Computed values

Calculations on an ordered monolayer of the thiol C8H18S (R-SH → RS* + ½ H2, R = octyl) on bare Cu(111) substrate (5.21 molecules/nm², 2 per cell) with r2SCAN+rVV10 on rev-vdW-DF2 geometries (remark: not checked against measurements; without the metal adatoms that real thiolates bind) yield an energy change per molecule on reaction of the gas with the uncoated surface (negative if energy is released) of -1.92 eV.